Computed values

Neutral Se on the S site (SeS) in ordered PbS0.25Se0.5Te0.25 in P2/m (32 atoms per supercell, pure elements as reference) was studied in GGA-PBEsol, where its formation energy equals -0.07 eV.